hcp Re (P63/mmc), (11-20) surface, 12.4 Å film; PBE; work function: 4.59 eV; vs measured: work function = 5.08 eV (single crystal, (11-20) face, clean surface, field emission)
MoWC(001) surface (P21212, orthorhombic), 18.1 Å thick film; PBEsol; work function: 4.42 eV
Ni2LaNaO4(010) surface (Amm2, orthorhombic), 3.6 Å thick film; PBE; mean nearest-neighbour distance: 1.970 Å; slab thickness between the outermost nuclei: 5.203 Å; minimum atomic pair distance r_min: 1.850 Å
PtNi4Ti4GeSi2 (Pm, monoclinic); PBE; calculated band gap: 0.00 eV
Ge5Si7 (R3, rhombohedral), Sn_{Ge} (site 5 of 5), sublattice concentration 1/10; PBEsol; substitution energy E_sub: 0.37 eV
ordered Mo0.75W0.25Se2, free-standing 2D crystal; WC; conduction band minimum below the vacuum level: 3.82 eV
AlSc5N6(100) surface (C2/m, monoclinic), 19.9 Å thick film; HSE06+D3(BJ); calculated band gap: 1.05 eV
HfTi3N2 (Amm2), Sn substituting for Ti (site 2 of 2), 16.7% Sn; r2SCAN; DOS within ~0.4 eV of EF: 0.492 states/eV per atom
ordered Mg0.25Cd0.5Zn0.25S (P3m1, trigonal); PET-OMAD-S (machine-learned potential) (remark: without LO-TO splitting); highest-frequency Γ mode without LO–TO splitting: 368 1/cm
ordered Sn0.75Ge0.25O2 (Pmmm, orthorhombic), neutral V_{Sn} (site 1 of 3), supercell size: 24 atoms; LDA; net magnetic moment of the simulation cell (spin only): 3.999 μ_B; maximum spin magnetic moment on a single atom: 0.331 μ_B
Sn2Si3Ge5 (C2); PET-OMat-S (machine-learned potential); E_f: 0.05 eV/atom
AgW3Ta (Cm, monoclinic); PBEsol; calculated band gap: 0.00 eV
CoFe (Cmme), (010) surface, 8.1 Å film; revPBE; work function: 4.51 eV
ZrS2(100) surface (Pca21, orthorhombic), 12.8 Å thick film; LDA (remark: doubtful: it includes the strain energy of another functional's geometry); E_surf: 1.12 J m-2
NiCo2Fe3(100) surface (Cmmm, orthorhombic), 5.7 Å thick film; PBE; work function: 4.48 eV
ordered Si2.5Ge0.5N4 (R-3m, rhombohedral); PBEsol; highest Gamma-point phonon wavenumber of the calculated cell: 927.4 1/cm; ΔH_mix relative to Ge3N4 (Fd-3m) and Si3N4 (Fd-3m): 36.69 meV per atom